Calculations on the scandium iridium palladium germanide Sc2IrPd3Ge4 (#115) with r2SCAN yield an interband ε2 (0.5 eV) of 37, an interband ε2 (0.75 eV) of 33, an interband ε2 (1 eV) of 27, an interband ε2 (1.25 eV) of 33, an interband ε2 (1.5 eV) of 30 and an interband ε2 (2 eV) of 20.
With r2SCAN, we obtain for V4W5Mo (C2/m) an interband ε2 (3 eV) of 19 and an interband ε2 (5 eV) of 21.
With r2SCAN, we obtain for BaLa2Mg2In2 intermetallic (#166) an interband ε2 (0.5 eV) of 28, an interband ε2 (0.75 eV) of 32, an interband ε2 (1 eV) of 32, an interband ε2 (1.25 eV) of 29, an interband ε2 (1.5 eV) of 31 and an interband ε2 (2 eV) of 23.
Calculations on Pd4Ge (Cmmm) with r2SCAN yield an interband ε2 (0.5 eV) of 53, an interband ε2 (0.75 eV) of 25, an interband ε2 (1 eV) of 23, an interband ε2 (1.25 eV) of 25, an interband ε2 (1.5 eV) of 22 and an interband ε2 (2 eV) of 17.
With r2SCAN, we obtain for La2IrZn (P21/m) an interband ε2 (3 eV) of 14 and an interband ε2 (5 eV) of 7.3.
With r2SCAN, we obtain for MgNiIn3 intermetallic (#11) an interband ε2 (0.5 eV) of 62, an interband ε2 (0.75 eV) of 58, an interband ε2 (1 eV) of 65, an interband ε2 (1.25 eV) of 47, an interband ε2 (1.5 eV) of 40 and an interband ε2 (2 eV) of 25.
Calculations on LaPtSn2 (Cmcm) with r2SCAN yield an interband ε2 (0.5 eV) of 39, an interband ε2 (0.75 eV) of 22, an interband ε2 (1 eV) of 18, an interband ε2 (1.25 eV) of 20, an interband ε2 (1.5 eV) of 21 and an interband ε2 (2 eV) of 17.
With r2SCAN, we obtain for AgSbSeS (#123) an interband ε2 (0.5 eV) of 77, an interband ε2 (0.75 eV) of 61, an interband ε2 (1 eV) of 49, an interband ε2 (1.25 eV) of 38, an interband ε2 (1.5 eV) of 27 and an interband ε2 (2 eV) of 18.
Calculations on La3Au2Zn intermetallic (#65) with r2SCAN yield an interband ε2 (3 eV) of 5.9 and an interband ε2 (5 eV) of 8.8.
With r2SCAN, we obtain for BaRh intermetallic (#63) an interband ε2 (0.5 eV) of 19, an interband ε2 (0.75 eV) of 9.9, an interband ε2 (1 eV) of 7.9, an interband ε2 (1.25 eV) of 11, an interband ε2 (1.5 eV) of 15 and an interband ε2 (2 eV) of 19.
With r2SCAN+rVV10, we obtain for Zr4GeTe4 (#12) an interband ε2 (0.5 eV) of 9.9, an interband ε2 (0.75 eV) of 5.4, an interband ε2 (1 eV) of 11, an interband ε2 (1.25 eV) of 16, an interband ε2 (1.5 eV) of 19 and an interband ε2 (2 eV) of 16.
With r2SCAN, we obtain for SrAgAuIn intermetallic (#160) an interband ε2 (0.5 eV) of 62, an interband ε2 (0.75 eV) of 35, an interband ε2 (1 eV) of 22, an interband ε2 (1.25 eV) of 14, an interband ε2 (1.5 eV) of 10 and an interband ε2 (2 eV) of 4.9.